layered hexagonal (held flat) GaN with Mg on 16.7% of the cation sites and Si on 16.7% of the cation sites, stress-free, one quasi-random Ga32Mg8Si8N48 cell by r2SCAN+rVV10 (remark: not checked against measurements) → relative energy (wurtzite phase = 0) 424.7 meV per formula unit
SiCl2I2* on tetragonal MoSi2(110) (Mo/Si termination) by r2SCAN+rVV10//rev-vdW-DF2 (remark: the same calculation in rev-vdW-DF2 missed its lab check) → adsorbate binding energy (negative = attractive) -2.63 eV, ΔE_form (ref. HCl(g), SiH4(g), HI(g), H2(g)) -5.61 eV
Sr/Zr co-substituted wurtzite GaN with cation-site fractions of 8.33% Sr and 8.33% Zr, zero stress, one Ga40Sr4Zr4N48 special quasirandom structure (SQS) by LDA (remark: not checked against measurements) → a-axis lattice constant 3.253 Å, unit-cell edge c 5.215 Å
wurtzite gallium nitride, technetium incorporated on the gallium sublattice, net magnetization 2 μB (q = +2), 1 μB (q = +1) by DD-r2SCAN (remark: such values missed their lab check) → emission FWHM at 0 K for electron capture in charge state +2 0.40 eV, emission linewidth at 0 K for hole capture by the +1 charge state 0.40 eV
gas-phase dissociative ionization e⁻ + InMe3(C2H4) → InMe3 + C2H4⁺ + 2 e⁻ by CCSD(T)//ωB97X-D3(BJ) (remark: not checked against measurements) → minimum energy thermochemically required for the reaction at 0 K 10.74 eV
amorphous In-Ga-Zn-O (In:Ga:Zn = 3:1:1), O atom (bonded to 3 In and 1 Ga; 3.46 Å from the defect) at an O vacancy holding two H (charge +2; as one H on metal and a hydroxyl; the missing O was bonded to 3 In; nearest metals In at 1.8 Å, In at 2.5 Å, In at 2.7 Å, Zn at 3.3 Å and In at 3.5 Å) by HSE06 on r2SCAN geometries (remark: such values missed their lab check; a learned potential made the glass) → ¹⁷O quadrupolar coupling constant C_Q -2.54 MHz
gaseous MoHCl3, name: trichlorohydridomolybdenum by ωB97M-V without VV10//ωB97X-D3(BJ) (remark: not checked against measurements) → orientationally averaged static electronic polarizability 12.8 Å^3
bare (-111) surface of monoclinic HfO2, reaction SiMe3(NMe2) → SiMe3* + NMe2* (dissociative adsorption), lateral cell area of 1.31 nm² by rev-vdW-DF2//r2SCAN+rVV10 (remark: not checked against measurements) → ΔE_ads before reaction (negative if bound) -1.13 eV, overall reaction energy, from the separated reactants to the product -1.14 eV, reaction energy ΔE, separated reactants → product, at the most favorable site found -1.54 eV